SiHCl3(ads) → SiHCl2(ads) + Cl(ads) on tetragonal WSi2(112) (Si termination, Si precoverage 14.5 nm⁻²) (A = 1.24 nm²) was studied in r2SCAN+rVV10//rev-vdW-DF2 (remark: the same calculation in rev-vdW-DF2 missed its lab check on clean surfaces' barriers; the search may have missed a lower arrangement of the layer; the saddle is mainly another motion than the bond's breaking), where its energy of the transition state relative to the gas-phase reactant equals 0.01 eV. Within rev-vdW-DF2, the decomposition of surface-bound CH3OH to surface-bound CH2OH and H on Rh(111) with 11.9 coadsorbed F atoms per nm² (A = 1.01 nm²) (remark: this method missed its lab check on clean surfaces' barriers; the barrier may be too high, as the path starts above the reactants' lowest state; any barrier to entering the layer is left out; only an estimate, as no saddle converged) is found to have an energy of the transition state relative to the gas-phase reactant of 0.09 eV.